Computed values

bixbyite indium(III) oxide (Ia-3), N$_{\mathrm{O}}$-W$_{\mathrm{In}}$ complex, net charge +2, at the In lattice position having 6 O atoms 2.13 to 2.23 Å away; r2SCAN; q$_{Bader}$(In) for one atom 3.9 Å from the defect center: 1.94 e; q$_{Bader}$(In) for one atom 4.3 Å from the defect center: 1.93 e